Calculated properties

Crystal	Space group	Case	Functional	Result
W4C3Si	P63/mmc, hexagonal	point defect In_{Si}, dopant: In, 16.7%	r2SCAN	length of lattice vector a 3.130 Å; cell length c 22.35 Å; mean dopant–neighbour distance over the 6 closest atoms 2.866 Å; atomic volume change ΔΩ/Ω0 2.314 %
La8Ge3AsTe4	R-3m	-	r2SCAN	length of lattice vector a 8.984 Å; cell length c 22.48 Å
CaCuO2	P4/mmm	P substituting for O, 1 in 16	r2SCAN	length of lattice vector a 3.888 Å; cell length c 3.244 Å; mean dopant–neighbour distance over the 2 closest atoms 2.061 Å; atomic volume change ΔΩ/Ω0 5.441 %
SrPuO4	R-3m, rhombohedral	point defect N_{O} (4-fold site), 1/16 substitution	PBEsol	length of lattice vector a 3.895 Å; cell length c 18.15 Å; average distance from the impurity site to its closest neighbour 1.803 Å; atomic volume change ΔΩ/Ω0 0.024 %